First-principles data

the gas-phase ion-pair formation e⁻ + Sb(SiH3)2 → Sb(SiH3)⁻ + SiH3⁺ + e⁻; CCSD(T)//ωB97X-D3(BJ) (remark: not checked against measurements); Eth (thermochemical, 0 K): 8.73 eV
gas-phase dissociative ionization e⁻ + GeH2Et2 → GeH2Et⁺ + C2H5 + 2 e⁻; CCSD(T)//ωB97X-D3(BJ) (remark: not checked against measurements); Eth (thermochemical, 0 K): 10.45 eV
appearance of F⁺ from gaseous CF2ClCF2Cl under electron impact (co-products: CF2ClCFCl + 2 e⁻), parent molecule: 1,2-dichlorotetrafluoroethane; ωB97M-V//ωB97X-D3(BJ); Eth (thermochemical, 0 K): 22.38 eV
formation of the BaCl⁺/Cl⁻ ion pair in electron collisions with free BaCl2 molecules; PBE0-D3(BJ)//ωB97X-D3(BJ) (remark: not checked against measurements); Eth (thermochemical, 0 K): 6.38 eV
MoS2 + O⁻ channel of DEA to gaseous MoOS2; CCSD(T)//ωB97X-D3(BJ) (remark: not checked against measurements; some of this molecule's thresholds have a large triples correction); Eth (thermochemical, 0 K): 4.59 eV
formation of the ReCl⁺/O⁻ ion pair in electron collisions with free ReOCl molecules; r2SCAN-D4//ωB97X-D3(BJ) (remark: not checked against measurements; includes a large, rough spin-orbit shift); Eth (thermochemical, 0 K): 13.30 eV
gas-phase dissociative electron attachment e⁻ + GaMeCl2 → GaCl2⁻ + CH3; B2GP-PLYP-D3(BJ)//ωB97X-D3(BJ) (remark: not checked against measurements); Eth (thermochemical, 0 K): 0.14 eV
gas-phase dissociative ionization e⁻ + MoCl4(NEt2) → MoCl3(NEt2)⁺ + Cl + 2 e⁻; PBE0-D3(BJ)//ωB97X-D3(BJ) (remark: not checked against measurements); Eth (thermochemical, 0 K): 9.69 eV
dissociative ionization of gaseous GeO(OH)2 to GeO(OH)⁺ + OH + 2e⁻ by electron impact; CCSD(T)//ωB97X-D3(BJ) (remark: not checked against measurements); Eth (thermochemical, 0 K): 13.26 eV
electron attachment to an isolated GaCl2(NC4H8) molecule with dissociation into neutral GaCl2 and the NC4H8⁻ anion, ligand: pyrrolidino; PBE0-D3(BJ)//ωB97X-D3(BJ) (remark: not checked against measurements); Eth (thermochemical, 0 K): 2.52 eV
gas-phase dissociative electron attachment e⁻ + Bi(OMe)3 → Bi(OMe)2⁻ + OCH3; ωB97M-V//ωB97X-D3(BJ) (remark: not checked against measurements); Eth (thermochemical, 0 K): 1.17 eV
appearance of O⁺ from gaseous MnO(OH)2 under electron impact (co-products: Mn(OH)2 + 2 e⁻); B2GP-PLYP-D3(BJ)//ωB97X-D3(BJ) (remark: not checked against measurements; the double hybrid and the other functionals disagree; spin-contaminated); Eth (thermochemical, 0 K): 15.83 eV
formation of a rearranged CH2FCH2⁺ ion via e⁻ + C2H5F → CH2FCH2⁺ + H + 2e⁻ in the gas phase, parent molecule: fluoroethane; r2SCAN-D4//ωB97X-D3(BJ); Eth (thermochemical, 0 K): 11.90 eV
gas-phase dissociative electron attachment e⁻ + MeSO3H → CH3SO2 + OH⁻, parent molecule: methanesulfonic acid; ωB97M-V//ωB97X-D3(BJ) (remark: not checked against measurements); Eth (thermochemical, 0 K): 2.05 eV
gas-phase dissociative ionization e⁻ + BH(OtBu) → BH⁺ + OtBu + 2 e⁻; PBE0-D3(BJ)//ωB97X-D3(BJ) (remark: not checked against measurements); Eth (thermochemical, 0 K): 14.89 eV
electron attachment to an isolated Ge(SiH3)2 molecule with dissociation into neutral Ge(SiH3) and the SiH3⁻ anion; B2GP-PLYP-D3(BJ)//ωB97X-D3(BJ) (remark: not checked against measurements); Eth (thermochemical, 0 K): 1.25 eV
the gas-phase dissociative electron attachment e⁻ + ZnEtCl → ZnEt⁻ + Cl; ωB97M-V//ωB97X-D3(BJ) (remark: not checked against measurements); Eth (thermochemical, 0 K): 3.88 eV
the gas-phase dissociative ionization e⁻ + AlH(vinyl) → Al(vinyl) + H⁺ + 2 e⁻; PBE0-D3(BJ)//ωB97X-D3(BJ) (remark: not checked against measurements); Eth (thermochemical, 0 K): 15.64 eV
gas-phase dissociative ionization e⁻ + SiH3(Me-amd) → SiH2(Me-amd)⁺ + H + 2 e⁻, Me-amd: N,N'-dimethylacetamidinato; CCSD(T)//ωB97X-D3(BJ) (remark: not checked against measurements); Eth (thermochemical, 0 K): 8.28 eV
the gas-phase dissociative ionization e⁻ + RhCp(CO)(PMe3) → RhCp(PMe3)⁺ + CO + 2 e⁻; ωB97M-V//ωB97X-D3(BJ) (remark: not checked against measurements); Eth (thermochemical, 0 K): 8.01 eV
appearance of O⁺ from gaseous NbOCl under electron impact (co-products: NbCl + 2 e⁻); PBE0-D3(BJ)//ωB97X-D3(BJ) (remark: not checked against measurements); Eth (thermochemical, 0 K): 21.11 eV
the gas-phase dissociative ionization e⁻ + HfCpH3 → HfCpH2 + H⁺ + 2 e⁻; ωB97M-V//ωB97X-D3(BJ) (remark: not checked against measurements); Eth (thermochemical, 0 K): 16.83 eV
electron attachment to an isolated TaCl4(OAc) molecule with dissociation into neutral TaCl4 and the OAc⁻ anion; B2GP-PLYP-D3(BJ)//ωB97X-D3(BJ) (remark: not checked against measurements); Eth (thermochemical, 0 K): 1.29 eV
gas-phase dissociative electron attachment e⁻ + SnCpMe3 → SnCpMe2⁻ (rearranged) + CH3; PBE0-D3(BJ)//ωB97X-D3(BJ) (remark: not checked against measurements); Eth (thermochemical, 0 K): 0.81 eV
gas-phase dissociative electron attachment e⁻ + ZrMeF2 → ZrMeF⁻ + F; CCSD(T)//ωB97X-D3(BJ) (remark: not checked against measurements); Eth (thermochemical, 0 K): 6.00 eV
electron attachment to an isolated ZnCl(NiPr2) molecule with dissociation into neutral ZnCl and the NiPr2⁻ anion; B2GP-PLYP-D3(BJ)//ωB97X-D3(BJ) (remark: not checked against measurements); Eth (thermochemical, 0 K): 2.33 eV
gas-phase dissociative electron attachment e⁻ + IrCp(CO)(SMe2) → Ir(CO)(SMe2)⁻ + Cp; B2GP-PLYP-D3(BJ)//ωB97X-D3(BJ) (remark: not checked against measurements); Eth (thermochemical, 0 K): 2.72 eV
the gas-phase dissociative ionization e⁻ + CH2FO → HCOF⁺ + H + 2 e⁻, parent molecule: fluoromethoxy radical; ωB97M-V//ωB97X-D3(BJ) (remark: not checked against measurements); Eth (thermochemical, 0 K): 12.65 eV
gas-phase dissociative ionization e⁻ + SnH2(OMe) → SnH2⁺ (as loosely held pieces) + OCH3 + 2 e⁻; B2GP-PLYP-D3(BJ)//ωB97X-D3(BJ) (remark: not checked against measurements); Eth (thermochemical, 0 K): 9.81 eV
gas-phase dissociative ionization e⁻ + SiF3(OMe) → SiF2(OMe) + F⁺ + 2 e⁻; CCSD(T)//ωB97X-D3(BJ) (remark: not checked against measurements); Eth (thermochemical, 0 K): 24.43 eV
gas-phase dissociative ionization e⁻ + Hf(NMe2)(OH)3 → Hf(OH)3⁺ + NMe2 + 2 e⁻; r2SCAN-D4//ωB97X-D3(BJ) (remark: not checked against measurements); Eth (thermochemical, 0 K): 10.18 eV
the gas-phase dissociative electron attachment e⁻ + SnH2Me2 → SnH2Me + CH3⁻; CCSD(T)//ωB97X-D3(BJ) (remark: not checked against measurements); Eth (thermochemical, 0 K): 2.91 eV